We ran PBEsol on W-for-Al substitution at the (211) twin boundary in θ-CuAl2 (solute coverage of one atom per 0.74 nm²) (remark: not checked against measurements) and found that its energy change on moving the solute from a substitutional site in bulk CuAl2 to the most stable segregation site is -0.79 eV.